Calculations on a (101̄4) slab of pilsenite (Bi₄Te₃) with r2SCAN+rVV10 yield a work function of 4.38 eV.
With r2SCAN meta-GGA, we obtain for a monoclinic Au2 Ba1 Sr2(101) slab (space group P2₁/m, no. 11) a work function of 2.58 eV.
With r2SCAN meta-GGA, we obtain for a tetragonal Ba1 Bi2 K1 O6(100) slab (space group I4̄2m, no. 121) a work function of 5.85 eV.
With r2SCAN+rVV10, we obtain for the (011) surface of TlSn2Te3 (space group Immm) a work function of 4.25 eV.
Calculations on an orthorhombic Ag3 Al5 Ba1(010) slab (space group Cmcm, no. 63) with DFT (PBEsol) yield a work function of 3.79 eV.
Calculations on an orthorhombic Ca3 Ni4 Si4(100) slab (space group Immm, no. 71) (spin polarization neglected) with r2SCAN meta-GGA yield a work function of 3.82 eV.
With r2SCAN+rVV10, we obtain for the (10-10) surface of BiInO2 (space group P63/mmc) a work function of 3.86 eV.
Calculations on the (10-10) surface of Ti2AlC MAX phase (space group P63/mmc) with r2SCAN meta-GGA yield a work function of 4.06 eV.
Calculations on the (530) surface of Nb5Te4 (space group I4/m) with r2SCAN meta-GGA yield a work function of 4.07 eV.
Calculations on a cubic Al1 Mn1 Ru2(331) slab (space group Fm3̄m, no. 225) with r2SCAN meta-GGA yield a work function of 4.47 eV.
Calculations on a Pt2Mo-type MoNi₂(110) slab (space group Immm, no. 71) (spin polarization neglected) with r2SCAN+rVV10 yield a work function of 5.04 eV.
With r2SCAN meta-GGA, we obtain for an orthorhombic Au3 Cs1 Ga2(101) slab (space group Pnma, no. 62) a work function of 2.71 eV.
Calculations on the (110) surface of La4Cu (space group I4/m) with r2SCAN meta-GGA yield a work function of 2.92 eV.
With r2SCAN+rVV10, we obtain for the (121) surface of Sr2Pd3Bi5 (space group Ibam) a work function of 3.19 eV.
Calculations on an orthorhombic Al9 Ir3 Pr2(010) slab (space group Cmcm, no. 63) with r2SCAN meta-GGA yield a work function of 3.36 eV.
Calculations on a rhombohedral S2 Te1 Y4(011̄8) slab (space group R3̄m, no. 166) with r2SCAN+rVV10 yield a work function of 2.79 eV.
Calculations on a cubic Al1 Fe1 Nb6(110) slab (space group Pm3̄, no. 200) with r2SCAN meta-GGA yield a work function of 3.51 eV.
Calculations on a hexagonal Al1 B6 V2(0001) slab (space group P6/mmm, no. 191) with r2SCAN meta-GGA yield a work function of 4.23 eV.
Calculations on a monoclinic La3 O10 Re2(111) slab (space group C2/m, no. 12) with r2SCAN meta-GGA yield a work function of 4.04 eV.
Calculations on a tetragonal Ge1 La2 S1(001) slab (space group I4₁/amd, no. 141) with r2SCAN meta-GGA yield a work function of 3.23 eV.
With r2SCAN meta-GGA, we obtain for a tetragonal Ge1 Nb4 Ni1(221) slab (space group P4/mcc, no. 124) (spin polarization neglected) a work function of 4.13 eV.
Calculations on a tetragonal Al4 Fe3 Mn1(110) slab (space group P4/mmm, no. 123) with r2SCAN meta-GGA yield a work function of 4.50 eV.
With r2SCAN meta-GGA, we obtain for the (001) surface of Y5In2O2 (space group Imma) a work function of 3.17 eV.
Calculations on the (101) surface of ZrPtGe (space group Pnma) with r2SCAN meta-GGA yield a work function of 3.84 eV.